Simulation summary

Formula	Case	Theory	Remark	Ga 2p XPS binding energy shift vs. the mean over Ga atoms in the defect-free film [eV]
In-Ga-O in the amorphous phase (In:Ga at. ratio 2:1)	Ga atom (neighbours O at 1.80, 1.84, 1.87 and 1.94 Å; nearest metal Ga at 2.80 Å; 3.7 Å from the defect) at interstitial H (charge +1; as a hydroxyl; nearest metals Ga at 2.5 Å, In at 2.7 Å, In at 2.8 Å, Ga at 3.1 Å and In at 3.1 Å)	r2SCAN ΔSCF	not checked against measurements; a learned potential made the glass; includes a lasting rearrangement of the glass; without the cell's charged background, about 0.2 eV higher per unit of positive charge	0.07
In-Ga-O in the amorphous phase (In:Ga at. ratio 1:2)	Ga atom (neighbours O at 1.84, 1.94, 1.95 and 2.01 Å; H at 1.64 Å; nearest metal Ga at 3.06 Å; 1.64 Å from the defect) at an O vacancy holding one H (charge +1; as H on metal; the missing O was bonded to 1 In and 2 Ga; nearest metals Ga at 1.9 Å, In at 2.2 Å, Ga at 2.3 Å, Ga at 3.1 Å and Ga at 3.7 Å)	LAK ΔSCF on r2SCAN geometries	not checked against measurements; a learned potential made the glass; without the cell's charged background, about 0.2 eV higher per unit of positive charge	0.46